DFT results

formula; case; functional; result
gaseous Sb(OH)2; name: dihydroxoantimony; ωB97X-D3(BJ); "q_Hirshfeld(Sb) 0.41 e; Hirshfeld (stockholder) charge on each hydroxo group -0.20 e; Hirshfeld spin population on the Sb atom 0.86; Hirshfeld spin density on each hydroxide ligand 0.07"
gaseous SbOCl⁺; doublet, cation of: chlorooxoantimony; ωB97X-D3(BJ); "q_Hirshfeld(Sb) 1.00 e; q_Hirshfeld(O) -0.07 e; q_Hirshfeld(Cl) 0.07 e; Hirshfeld spin population on the Sb atom 0.00; Hirshfeld spin population on the O atom 0.94; Hirshfeld spin population on the Cl atom 0.05"
gaseous Sb(NMe2)⁺; doublet, cation of: (dimethylamido)antimony; ωB97X-D3(BJ); "q_Hirshfeld(Sb) 0.73 e; Hirshfeld group charge q(NMe₂) 0.27 e; Hirshfeld spin population on the Sb atom 1.00; Hirshfeld ρ_spin(NMe₂) 0.00"
gaseous SbFBr; name: bromofluoroantimony; ωB97X-D3(BJ); "q_Hirshfeld(Sb) 0.41 e; q_Hirshfeld(F) -0.26 e; q_Hirshfeld(Br) -0.14 e; Hirshfeld spin population on the Sb atom 0.86; Hirshfeld spin population on the F atom 0.06; Hirshfeld spin population on the Br atom 0.09"
gaseous SbS2⁻; singlet, anion of: antimony disulfide; ωB97X-D3(BJ); "q_Hirshfeld(Sb) 0.10 e; charge on each sulfur atom by Hirshfeld partitioning -0.55 e"